Compound	System	Theory	Shortest Cr–O bond length, q = -1 [Å]	off-center displacement of Cr (charge state -1) [Å]	Shortest Cr–O bond length, q = -2 [Å]	off-center displacement of Cr (charge state -2) [Å]
zircon (ZrSiO4)	Cr_Si center	DD-RSH-CAM	1.82	0.00	1.91	0.00